Crystal; Space group; System; Method; Remark; Result; experimental value
Ba3Sr; Fm-3m; (110) surface, 6.8 Å film; PBE+D3(BJ); -; density of states within about 0.2 eV of the Fermi energy 1.478 states/eV per atom; -
Ga3Te2Se; C2/m; Cd substituting for Ga (next to 1 Ga, 2 Se and 1 Te), 1 in 18; HSE06; -; "total spin magnetic moment of the cell 1 μ_B; maximum local spin moment 0.174 μ_B"; -
(001)-oriented orthorhombic palladium monosilicide surface; -; 15.2-Å-thick slab; LDA; doubtful: it includes the strain energy of another functional's geometry; surface energy σ 1.90 J/m^2; -
alpha-V2O5; Pmmn; (010) surface, 11.6 Å film; LDA; -; EA 5.87 eV; V2O5 (Pmmn): electron affinity = 6.46 eV
ordered In₁.₅Ga₀.₅C₃N₆; #146; -; PBEsol; -; formation enthalpy 0.01 eV per atom; -
HfNi2Si2; I4/mmm; (100) surface, 3.7 Å film; WC; doubtful: it includes the strain energy of another functional's geometry; surface energy σ 2.43 J/m^2; -
GaInAsBi; #160; -; PET-MAD-S 1.6 (machine-learned potential); -; formation enthalpy -0.21 eV per atom; -
MgCuAs; P4/nmm; C substituting for As, 1 in 8; PET-MAD-S 1.6 (machine-learned potential); -; substitution energy 3.30 eV; -
Cd₄Zn₂SSe₅; #156; neutral selenium vacancy (V_Se) (site 3 of 5), cell size N_atoms = 36; AM05; -; "calculated largest spacing between adjacent energy levels near the Fermi level 0.955 eV; calculated energy separation between the highest filled and lowest empty states 0.955 eV"; -
Ba2ZrSnO6; Fm-3m; -; MACE-MPA-0 (machine-learned potential); -; V/N 15.0 A^3/atom; -
TeSe₈; #1; -; HSE06@PBE; -; calculated band-gap energy 1.48 eV; -
wurtzite boron monophosphide; #186; neutral native phosphorus interstitial (Pᵢ), cell size N_atoms = 36; PBE; doubtful; "total spin magnetic moment of the cell 0.092 μ_B; maximum local spin moment 0.011 μ_B"; -
Al₂InGaN₃As; #38; -; LDA; doubtful: it includes the strain energy of another functional's geometry; energy of mixing ΔE_mix (reference states: In₃GaN₃As and Al₃GaN₃As, both in space group Amm2) -63.35 meV/atom; -
NaLaO₂ (sodium lanthanum oxide); #141; (001) slab, 11.4-Å-thick slab; PBE; -; surface energy σ 0.49 J/m^2; -
intermetallic NbMo; #65; -; PBE; -; "density of states within about 0.2 eV of the Fermi energy 0.637 states/eV per atom; average Fermi velocity 7.532 10⁵ m/s"; -
beta-hafnium nitride iodide; -; sheet, 1 ML; PBE+D3(BJ); -; EA 4.00 eV; -
BiSbS₃; #160; sheet, 2-layer; PBE+D3(BJ); doubtful; EA 5.18 eV; -
Al3In2GaSe6; -; sheet; PBE; doubtful: the cell and its end members may not have kept one structure; mixing energy relative to isostructural In₅GaSe₆ and Al₅GaSe₆ sheets -16.09 meV/atom; -
ordered Sn₀.₅Ge₀.₅Te₀.₇₅Se₀.₂₅; -; sheet; r2SCAN+rVV10; -; calculated band-gap energy 1.02 eV; -
ordered In₀.₂Ga₀.₄Al₀.₄P₀.₄As₀.₆; #6; -; PBE0; doubtful: it includes the strain energy of another functional's geometry; energy of mixing ΔE_mix (reference states: Ga₃Al₂P₂As₃ and In₃Al₂P₂As₃, both in space group Cm) 2.909 meV/atom; -
Mo2CSi; Pmn21; (100) surface, 7.5 Å film; LDA; -; density of states within about 0.2 eV of the Fermi energy 0.766 states/eV per atom; -
ordered W₀.₅Mo₀.₅S₁.₅Se₀.₅; #156; -; HSEsol; -; "calculated largest spacing between adjacent energy levels near the Fermi level 1.315 eV; calculated energy separation between the highest filled and lowest empty states 1.315 eV"; -
ordered HfSnSe₀.₅S₃.₅; #1; -; LDA; doubtful: it includes the strain energy of another functional's geometry; formation enthalpy -0.98 eV per atom; -
Zr₄CN₃; #47; neutral carbon vacancy (V_C), 32-atom supercell, referenced to the pure elements; PBE; -; E_f 1.65 eV; -
cobalt palladium silicide Co₃PdSi₄; #146; -; PBE; -; formation enthalpy -0.42 eV per atom; -
(11-20)-oriented ordered Mg₀.₅Zn₀.₅O surface; #156; 6.5-Å-thick slab; MACE-MPA-0 (machine-learned potential); -; surface energy σ 1.13 J/m^2; -
MoSTe; R3m; sheet, 2 layers; PBE+D3(BJ); doubtful; ionization potential 5.84 eV; -
WN (tungsten mononitride); #186; (11-20) slab, 5.8-Å-thick slab; PBEsol; -; E_vac − EF 4.03 eV; WN (phase not stated): work function = 5 eV (capacitor top electrode material)
BiSc3SeTe5; Cm; sheet, 2 layers; PBE+D3(BJ); -; "nearest-neighbor distance averaged over all atoms 2.814 Å; thickness d from the bottommost to the topmost atom 17.56 Å; mean interlayer spacing ⟨d⟩ 9.995 Å"; -
Ni₂O₃ (nickelic oxide); #167; -; PBE; -; "unit-cell edge length a 4.884 Å; length of lattice vector c 13.28 Å; density ρ 6.007 g/cm³; nearest-neighbor distance averaged over all atoms 1.930 Å; shortest interatomic contact 1.930 Å"; Ni2O3 (phase not stated): density = 4.83 g/cm³
HfTaCN; #160; neutral nitrogen vacancy (V_N), 28-atom supercell, referenced to the pure elements; PET-OMat-S (machine-learned potential); -; E_f 2.17 eV; -
intermetallic CoFe; #65; -; LDA; -; "density of states within about 0.2 eV of the Fermi energy 0.862 states/eV per atom; average Fermi velocity 3.679 10⁵ m/s; spin polarisation in the vicinity of the Fermi level -65.23 %; maximum local spin moment 2.703 μ_B"; CoFe (Pm-3m): ordered moment = 2.9 μB (for Fe, ordered alloy, neutron diffraction and magnetometer)